[r2SCAN+rVV10] Al2BaAs2 (#14): electron effective mass in a direction tilted 3 degrees from the c axis = 0.34 m_0, electron effective mass along [010] = 0.64 m_0, CB effective mass me* at 3° from the a* direction = 0.97 m_0